Relaxed structures from a DFT study of an ordered monolayer of the sulfonic acid C6H6O3S (R-SO3H → RSO3* + H*, R = phenyl, H* on a surface anion) on bare Cu2O(111)

They can include metastable forms, forms that only their symmetry keeps from distorting, and reference structures, such as a clean host or a free molecule. Many lattices were held, and may come from another functional. Learned potentials proposed many of the starting structures, and made any amorphous part.

A slab (18 C, 32 Cu, 18 H, 25 O and 3 S atoms), relaxed in rev-vdW-DF2 with the first 24 atoms held:
96
Lattice="0 10.3618 0 -5.9824 0 0 0 0 36" pbc="T T F"
O -2.482 1.739 1
O -5.474 6.92 1
Cu -1.04 2.603 1.627
Cu -4.031 7.784 1.627
Cu -2.604 0.077 1.687
Cu -3.858 2.662 1.716
Cu -5.595 5.258 1.687
Cu -0.867 7.843 1.716
O -5.477 3.472 2.111
O -2.486 8.653 2.111
Cu -2.011 4.684 2.224
Cu -5.002 9.865 2.224
O -0.15 0.395 3.472
O -3.141 5.576 3.472
Cu -5.933 3.676 3.914
Cu -2.941 8.857 3.914
Cu -4.649 1.229 4.211
Cu -1.657 1.218 4.158
Cu -4.649 6.399 4.158
Cu -1.658 6.41 4.211
Cu -3.211 3.872 4.253
Cu -0.219 9.053 4.253
O -3.14 2.11 4.836
O -0.149 7.291 4.836
O -0.265 3.848 5.778
O -3.224 8.996 5.783
Cu -0.236 2.134 6.538
Cu -1.746 4.71 6.54
Cu -4.695 9.87 6.531
Cu -1.742 9.856 6.544
Cu -4.762 4.695 6.552
Cu -3.233 7.298 6.564
Cu -3.182 2.081 6.667
Cu -0.199 7.302 6.675
O -0.225 0.377 7.203
O -3.256 5.563 7.26
O -3.255 2.075 8.502
O -0.286 7.344 8.514
Cu -4.82 2.998 8.847
Cu -3.304 0.294 8.977
Cu -0.346 0.516 9.049
Cu -0.241 5.583 9.023
Cu -1.842 8.185 9.022
Cu -1.751 2.978 9.068
Cu -3.232 5.442 9.115
Cu -4.82 8.199 9.264
O -0.258 3.868 9.747
O -3.274 9.016 9.89
H -5.916 3.82 10.7
O -0.545 0.852 10.876
O -2.911 5.341 10.946
H -3.029 9.218 10.861
O -0.003 8.917 11.559
O -4.606 3.7 11.734
S -0.784 10.105 11.896
S -3.555 4.643 12.126
O -2.227 9.85 12.078
H -4.278 1.021 12.565
H -2.554 7.232 12.846
O -2.493 4.031 12.929
C -4.285 5.938 13.071
C -3.533 7.093 13.312
C -0.223 0.473 13.402
C -4.917 1.012 13.45
H -0.125 4.829 13.422
C -5.549 5.744 13.626
C -4.064 8.062 14.156
H -2.065 0.06 14.441
H -3.498 8.973 14.351
C -1.059 0.47 14.519
C -0.083 6.733 14.463
H -2.212 4.089 14.555
C -4.466 1.549 14.654
H -3.471 1.994 14.699
C -5.32 7.878 14.741
H -1.066 6.599 14.916
H -5.722 8.638 15.413
O -1.765 3.947 15.453
C -0.592 1.009 15.718
C -5.286 1.542 15.787
O -4.031 4.538 16.259
H -1.249 1.05 16.589
H -4.926 1.989 16.715
S -2.683 4.274 16.708
H -3.662 6.952 16.651
C -2.686 6.974 17.138
C -1.977 5.785 17.317
H -2.663 9.111 17.443
C -2.121 8.172 17.581
O -2.431 3.229 17.667
C -0.723 5.762 17.931
H -0.18 4.822 18.043
C -0.867 8.166 18.197
C -0.174 6.964 18.375
H -0.426 9.104 18.543
H -5.178 6.963 18.858

A slab (32 Cu and 16 O atoms), relaxed in rev-vdW-DF2 with the first 24 atoms held:
48
Lattice="0 10.3618 0 -5.9824 0 0 0 0 36" pbc="T T F"
O -2.482 1.739 1
O -5.474 6.92 1
Cu -1.04 2.603 1.627
Cu -4.031 7.784 1.627
Cu -2.604 0.077 1.687
Cu -3.858 2.662 1.716
Cu -5.595 5.258 1.687
Cu -0.867 7.843 1.716
O -5.477 3.472 2.111
O -2.486 8.653 2.111
Cu -2.011 4.684 2.224
Cu -5.002 9.865 2.224
O -0.15 0.395 3.472
O -3.141 5.576 3.472
Cu -5.933 3.676 3.914
Cu -2.941 8.857 3.914
Cu -4.649 1.229 4.211
Cu -1.657 1.218 4.158
Cu -4.649 6.399 4.158
Cu -1.658 6.41 4.211
Cu -3.211 3.872 4.253
Cu -0.219 9.053 4.253
O -3.14 2.11 4.836
O -0.149 7.291 4.836
O -0.283 3.79 5.76
O -3.193 8.975 5.771
Cu -1.792 4.71 6.384
Cu -1.666 9.875 6.388
Cu -0.22 2.078 6.509
Cu -4.764 4.647 6.463
Cu -3.228 7.261 6.514
Cu -4.683 9.843 6.469
Cu -3.12 1.885 6.69
Cu -0.287 7.06 6.684
O -0.172 0.35 7.2
O -3.296 5.531 7.19
O -3.081 1.548 8.54
O -0.402 6.747 8.535
Cu -2.863 4.428 8.685
Cu -0.629 9.631 8.712
Cu -4.573 2.55 9.022
Cu -0.322 4.949 9.031
Cu -4.898 7.746 9.046
Cu -1.55 2.442 9.097
Cu -1.933 7.634 9.104
Cu -3.163 10.12 9.057
O -0.083 3.292 9.751
O -3.4 8.466 9.784
